| crystal | space group | system | lab value | functional | total magnetic moment per atom [μB per atom] |
|---|---|---|---|---|---|
| tetragonal Ag2Co5 | No. 139 | - | - | PBEsol | 1.19 |
| rhombohedral NiPt | No. 166 | -1% biaxial strain in the (11-20) plane | unstrained NiPt (disordered, Fm-3m): saturation moment per atom = 0.25 μB (disordered, vibrating sample magnetometer) | LDA+SOC | 0.43 |
| monoclinic Ca4CdCuO6 | No. 12 | - | - | HSE03 | 0.08 |
| hexagonal Al3Hf2MnTi | No. 183 | - | - | LDA | 0.00 |